DFT results

Within DFT-HSE06, MgMn<sub>2</sub>F<sub>6</sub>(0001) surface (R-3, no. 148) (5.1 Å film) is found to have a net magnetic moment μ of 1.1 μB per atom.
The (11-20) surface of BaFeO6I (P312) (5.2 Å film) was studied in DFT-PBEsol (remark: not the ground state), where its net magnetic moment μ equals 0.1 μB per atom.
Within SCAN+rVV10, MnIr<sub>3</sub>Al<sub>2</sub>(10-10) surface (P-3m1, no. 164) (14.7 Å film) is found to have a net magnetic moment μ of 0.7 μB per atom.
Within DFT-HSE06, NiPtO3 (R-3) (remark: not the ground state) is found to have a net magnetic moment μ of 0.4 μB per atom.
Within vdW-DF, VInF<sub>3</sub>(110) surface (C2/m, no. 12) (11.1 Å film) is found to have a net magnetic moment μ of 0.5 μB per atom.
Within DFT-PBEsol, V<sub>2</sub>CoNi<sub>5</sub> (I4/mmm, no. 139) is found to have a net magnetic moment μ of 0.1 μB per atom.
Ba<sub>2</sub>UCuO<sub>6</sub>(100) surface (I4/m, no. 87) (5.7 Å film) was studied in DFT-HSE06, where its net magnetic moment μ equals 0.1 μB per atom.
HfZr<sub>3</sub>VN<sub>5</sub>(110) surface (I4mm, no. 107) (4.5 Å film) was studied in DFT-HSE06 (remark: not the ground state), where its net magnetic moment μ equals 0.2 μB per atom.
Within DFT-PBEsol, a slab model of the (110) surface of strontium fluorotitanate (about 9 Å thick (on the ordered crystal's own axes), with H for the outermost F) is found to have a net magnetic moment μ of 0.0 μB per atom.
Co<sub>7</sub>Ga<sub>3</sub>(110) surface (C2/m, no. 12) (7.6 Å film) was studied in optPBE-vdW, where its net magnetic moment μ equals 0.8 μB per atom.
LaY<sub>3</sub>Ni<sub>14</sub> (R3m, no. 160) was studied in r2SCAN+rVV10, where its net magnetic moment μ equals 0.2 μB per atom.
CsK<sub>2</sub>Cr<sub>3</sub>Te<sub>6</sub> (C2/m, no. 12) was studied in vdW-DF-cx, where its net magnetic moment μ equals 0.8 μB per atom.